First-principles data

Formula & Case & Functional & Shortest non-bonded adsorbate S to surface Si distance [Å] \\
\hline
EtSH adsorbed on Si(100)-(2×1), with one F on each dimer atom & non-dissociative adsorption, θ = 0.85 nm⁻² & r2SCAN+rVV10 & 3.58 \\
EtSH adsorbed on α-cristobalite SiO2(101) with 4.9 F per nm² & non-dissociative adsorption, θ = 0.61 nm⁻² & r2SCAN+rVV10 & 3.80 \\